r2SCAN meta-GGA run on S at the Σ3 (112)[1-10] symmetric tilt grain boundary (coherent twin) in bcc Mo, substituting for Mo, 1.37 solute atoms per nm² finished: d_min(S-Mo) = 2.53 Å, q_Bader(S solute) = -1.09 e, solute-induced expansion normal to the boundary (relative to the clean boundary) = -0.05 Å